DFT results

monoclinic TlRuO4 in #3 by DFT (r2SCAN) -> atomic volume 12.9 Å3/atom
trigonal Cu2VS2 in #164 by r²SCAN+rVV10 -> atomic volume 14.7 Å3/atom